DFT results

| Crystal | Symmetry | System | Theory | Result |
|---|---|---|---|---|
| Lu₃Sc₃V₆Ge₅Si | Imm2 | double counting: fixed, bands: pbesol, kelvin: 600 | PBEsol+DMFT at 600 K with a fixed double counting, paramagnetic | DMFT-calculated electronic gap of the paramagnet 0.0 eV; ratio of the DMFT effective mass to the band mass 1.47; DMFT Sommerfeld coefficient per mole of formula units 88.2 mJ/(mol K²); largest screened local moment along one axis from paramagnetic DMFT 0.85 μ_B; largest equal-time local moment along one axis in DMFT 2.09 μ_B |
| Mg3VNiCu | F-43m | double counting: fixed, bands: r2scan, kelvin: 600 | r2SCAN+DMFT at 600 K with a fixed double counting, paramagnetic | DMFT-calculated electronic gap of the paramagnet 0.0 eV; largest screened local moment along one axis from paramagnetic DMFT 1.39 μ_B; largest equal-time local moment along one axis in DMFT 2.37 μ_B |
| Cr2FeP3 | Pnma | double counting: fixed, bands: pbesol, kelvin: 600 | PBEsol+DMFT at 600 K with a fixed double counting, paramagnetic | DMFT-calculated electronic gap of the paramagnet 0.0 eV; ratio of the DMFT effective mass to the band mass 1.92; DMFT Sommerfeld coefficient per mole of formula units 34.1 mJ/(mol K²); largest screened local moment along one axis from paramagnetic DMFT 0.96 μ_B; largest equal-time local moment along one axis in DMFT 2.19 μ_B |
| Sc₃NbO | Pm-3m | - | PBEsol+DMFT at 600 K with a fixed double counting, paramagnetic | DMFT-calculated electronic gap of the paramagnet 0.0 eV; ratio of the DMFT effective mass to the band mass 1.11; DMFT Sommerfeld coefficient per mole of formula units 19.6 mJ/(mol K²); DMFT instantaneous local magnetic moment 1.85 μ_B; long-time local moment from DMFT 0.40 μ_B |